First-principles data

Task: estimate the PBEsol result for Fe8Pt2NiPd (space group C2/m).
Answer: total magnetic moment per atom 1.87 μ_B/atom

Q: What does r2SCAN+rVV10 give for the (100) tetragonal Heusler MnRh2Sb surface (6.1 Å thick layer)?
A: The total magnetic moment per atom is 1.09 μ_B/atom.

Q: What does MVS give for tetragonal uranium orthosilicate (space group I41/a)?
A: The total magnetic moment per atom is 0.33 μ_B/atom.

Q: What does vdW-DF-C09 give for the (100) surface of Ni3In (space group I4/mmm) (3.8 Å film)?
A: The total magnetic moment per atom is 0.27 μ_B/atom.

Task: estimate the r2SCAN result for tetragonal Co2Ni3 (space group I4/mmm).
Answer: total magnetic moment per atom 1.17 μ_B/atom

Task: estimate the SCAN+rVV10 result for trigonal Cs2MgCrH6 (space group P-3m1).
Answer: total magnetic moment per atom 0.20 μ_B/atom

Q: What does HSE06 give for monoclinic MnRhCl6 (space group C2)?
A: The total magnetic moment per atom is 0.50 μ_B/atom.

Task: estimate the HSE06 result for the (101) tetragonal Cr2Rh3Zn surface (space group P4/mmm) (8.5 Å thick layer).
Answer: total magnetic moment per atom 1.11 μ_B/atom

Q: What does HSE06 give for monoclinic Eu2Ca4Sn5Pb3 (space group C2)?
A: The total magnetic moment per atom is 1.01 μ_B/atom.

Q: What does PBEsol give for the (001) orthorhombic V2Ni3 surface (space group Cmcm) (4.1 Å thick layer)?
A: The total magnetic moment per atom is 0.17 μ_B/atom.

Q: What does OFR2 give for cubic WCrFeAl (space group F-43m)?
A: The total magnetic moment per atom is 0.25 μ_B/atom.

Task: estimate the PBEsol result for tetragonal NpPd2Si2 (space group I4/mmm) (remark: not the ground state).
Answer: total magnetic moment per atom 0.74 μ_B/atom

Task: estimate the PBEsol result for monoclinic KV2Br3Cl3 (space group Cm).
Answer: total magnetic moment per atom 0.56 μ_B/atom

Task: estimate the LDA result for the (110) tetragonal Fe5Pt4Pd surface (space group P4/mmm) (7.6 Å thick layer).
Answer: total magnetic moment per atom 1.72 μ_B/atom

Q: What does PBEsol give for triclinic BaVSn2F8 (space group P-1)?
A: The total magnetic moment per atom is 0.25 μ_B/atom.

Q: What does r2SCAN give for an isolated sheet of monoclinic titanium(III) chloride (space group C2/c) (layer number N = 1)?
A: The total magnetic moment per atom is 0.25 μ_B/atom.